DFT results

KCaBeBr₅ [#15] by r2SCAN+rVV10 → minimum beryllium–bromine bond distance d_min 2.19 angstrom, minimum calcium–bromine bond distance d_min 2.74 angstrom, minimum potassium–bromine bond distance d_min 3.12 angstrom
Ta₅W₄Mn [#123] by r2SCAN → color coordinate L* 77, CIELAB a* (+ red, − green) 1, CIELAB b* 1, C*ab 1
Rh₄PtIn₅ [#123] by r2SCAN → ε1 at 633 nm -1.1, imaginary part of the dielectric constant at a wavelength of 633 nm 13
Ta4Nb3W [Pmna] by r2SCAN → total DOS at the Fermi energy calculated with SOC 1.16 per eV per atom, cohesive energy with SOC 7.10 eV per atom